{"formula": "Ir", "sg": "Fm-3m", "case": "uniaxial deformation normal to the (100) planes, Poisson effect suppressed", "xc": "r²SCAN", "remark": "past the first instability in r2SCAN", "in-plane normal stress (along [010], at the highest stress, positive in tension) [GPa]": 27.0, "in-plane normal stress (perpendicular to [010] in the plane, at the highest stress, positive in tension) [GPa]": 27.0, "shortest Ir-Ir distance (among the unstrained crystal's neighbours, at the highest stress) [Å]": 2.72, "longest Ir-Ir distance (among the unstrained crystal's neighbours, at the highest stress) [Å]": 3.02}
{"formula": "InP", "sg": "F-43m", "case": "uniaxial deformation normal to the (110) planes, Poisson effect suppressed", "xc": "r²SCAN", "in-plane normal stress (along [001], at the highest stress, positive in tension) [GPa]": 5.73, "in-plane normal stress (perpendicular to [001] in the plane, at the highest stress, positive in tension) [GPa]": 2.55, "shortest In-P distance (among the unstrained crystal's neighbours, at the highest stress) [Å]": 2.59, "longest In-P distance (among the unstrained crystal's neighbours, at the highest stress) [Å]": 2.95}